DFT results

* polar orthorhombic (Pca21) HfO2 with Y on 6.25% of the cation sites and compensating vacancies on 1.56% of the O sites, with the dopants filling adjacent cation planes in turn, normal to the polar phase's b axis, stress-free, Hf30Y2O63 cell, uniform polarization reversal with oxygen crossing the cation planes, through Pbcm: r²SCAN+rVV10 (remark: not checked against measurements) polarization switching barrier 166.3 meV per formula unit, relative energy of the reversed state (initial state = 0, dopants not redistributed) -0.1 meV per formula unit, half of the polarisation reversal 2P_s along the c-axis 67.0 μC cm⁻²
* Mo(110) (clean surface), reaction Mo(PhEt)2 → C16H19Mo* + H* (by C-H scission; Mo(PhEt)2 = bis(ethylbenzene)molybdenum) at a full inhibitor layer of 3-hexyne (bound by hexyne → C6H9* + ½ H2; 3.3 per nm²), 1.54 nm² cell: optB88-vdW//r²SCAN+rVV10 (remark: not checked against measurements) reaction barrier from the adsorbed state 2.28 eV
* rock salt ZnO with Mg on 58.3% of the cation sites, stress-free, one quasi-random Mg28Zn20O48 cell: DFT (PBEsol) (remark: the same calculation in r2SCAN+rVV10 missed its lab check) ΔE relative to wurtzite -42.2 meV per formula unit
* near-interface oxygen vacancy in a-Al2O3/a-InGaZnO4, 1.2 Å into the amorphous Al2O3 from interface 1, at a site bonded to 2 Al + 1 Ga: r2SCAN meta-GGA (remark: one site in one model; one charge is only metastable; includes a wider rearrangement of the stack; not converged with the cell's size; a lower structure may be missing; the same calculation in HSE06 missed its lab check) trap energy ET − EV for the +2/+1 transition, with respect to the a-InGaZnO4 valence band 3.09 eV, trap energy ET − EV for the +2/0 transition, with respect to the a-InGaZnO4 valence band 2.30 eV
* the reactant complex of the gas-phase oxygen transfer MoOCl3 + CO → MoCl3 + CO2, doublet: PW6B95-D3(BJ)//ωB97X-D3(BJ) (remark: not checked against measurements) enthalpy relative to the separated reactants at 298 K -45.3 kJ mol⁻¹
* ZrCp(NMe2)3 adsorbed on amorphous SiO2 with 4.1 OH per nm², coverage 0.69 per nm², reacted: ZrC11H24N3 (with H from the surface, on O): ωB97M-V//r²SCAN+rVV10 (remark: the same calculation in r2SCAN+rVV10 missed its lab check; one small patch, and a learned potential made the glass; the surface is metastable, as it has a lower form; other products may be lower) reactive adsorption energy E_ads vs. gas-phase adsorbate (more negative = stronger binding) -2.38 eV
* RuCp2 adsorbed on chlorinated monoclinic HfO2(-111), with 2.3 terminal Cl and 6.9 bridging Cl per nm², coverage 0.76 per nm², intact: rev-vdW-DF2//r²SCAN+rVV10 (remark: not checked against measurements) adsorption energy, negative when adsorption is favourable -0.43 eV
* single hydrogen atom at an oxygen vacancy site in a-In2O3, mean over sites, Fermi level at the conduction band minimum, against ½O2 and ½H2: r2SCAN meta-GGA (remark: a learned potential made the glass; not checked against measurements) formation energy at charge +1 2.49 eV